Computed values

titanium niobium nitride Ti₂Nb₃N₅ [#12], (010) surface, 8.6 Å thick / PET-MAD-S 1.6 (machine-learned potential) / surface energy: 1.01 J/m²
indium cobalt nickel antimonide In₂CoNiSb₂, slab cut parallel to the (112̄0) plane, approximately 9 Å thick, {110} in cubic notation, with gold replacing the outermost cobalt / HISS (remark: doubtful) / work function: 4.41 eV
intermetallic BaRhPt₂Ga₄ [#166] / MACE-MPA-0 (machine-learned potential) / lowest optical phonon at the zone centre (negative if imaginary): 53.10 cm⁻¹
intermetallic NiAg₈ [#139] / PET-OMat-S (machine-learned potential) / bulk modulus: 96 GPa
MgZnIn2As2Se2 [Pm] / CAM-B3LYP / calculated band gap: 3.56 eV
UReB4 [Cmmm], (010) surface, 9.3 Å film / SevenNet-0 (machine-learned potential) / surface energy: 1.98 J/m²
VGa2Al8 [P-1], (001) surface, 20.8 Å film / DFT-LDA / density of states within about 0.2 eV of the Fermi level: 0.548 states/eV per atom
Ti4Mo3Al9 [P4/mmm], neutral Mo vacancy (site 2 of 2), 32-atom cell, from the pure elements / vdW-DF-cx (remark: doubtful: it includes the strain energy of another functional's geometry) / defect formation energy: 1.39 eV
sodium mercury phosphide Na₄HgP₂ [#166], (112̄0) surface, 12.4 Å thick / optB88-vdW / ionization potential: 3.77 eV
TaW₄S₉Te [#160], neutral sulfur vacancy defect (VS) (site 6 of 9), pure-element reservoirs, 45-atom supercell / PET-OMat-S (machine-learned potential) (remark: doubtful: it includes the strain energy of another functional's geometry) / defect formation energy: 3.02 eV
Sc₂Rh₅B₂Si [#127], gallium atom occupying a boron lattice site (GaB), 1-in-8 replacement / DFT (PBEsol) / substitution energy: 1.07 eV
MgCdS2 [R3m], neutral Cd vacancy (site 1 of 2), 32-atom cell, from the pure elements / r2SCAN meta-GGA / defect formation energy: 4.57 eV
AgSn2As3 [Cc] / r2SCAN meta-GGA / calculated gap between filled and empty levels: 0.017 eV
MgTiIrPt [I-4m2], (100) surface, 4.1 Å film / r2SCAN+SOC / calculated band gap: 0.00 eV
intermetallic ScMo₂Al₄ [#139], neutral carbon interstitial (Cᵢ), pure-element reservoirs, 28-atom supercell / SevenNet-l3i5 (machine-learned potential) / defect formation energy: 1.35 eV
zinc molybdenum nitride ZnMoN₂ [#186], (112̄0) surface, 5.8 Å thick / SG4 / work function: 3.69 eV